First-principles data

* Sn2CdO3 (Cmm2): PBE+D3(BJ) (remark: doubtful) lattice constant b 16.33 Å